Computed values

Al3Cu4 (No. 160), (11-20) facet, d_slab = 6.8 Å
functional: r2SCAN
surface energy: 1.28 J/m²

ordered Mg0.5Zn0.5Se0.75Te0.25 (No. 8)
functional: LDA
remark: doubtful: it includes the strain energy of another functional's geometry
formation energy: -0.83 eV per atom